zinc-blende GaP in F-43m, complex formed by a substitutional nitrogen impurity at the phosphorus site and a substitutional sulfur impurity at the phosphorus site (N(P)–S(P)), 0 charge state, S = 1/2, symmetry close to Cs
functional: DD-PBE0 on HSE06 geometries
remark: this charge is never the stable one
net unpaired spin on all gallium atoms combined: 0.53 electrons
net unpaired spin on all nitrogen atoms combined: 0.09 electrons
net unpaired spin on all phosphorus atoms combined: 0.32 electrons
net unpaired spin on all sulfur atoms combined: 0.05 electrons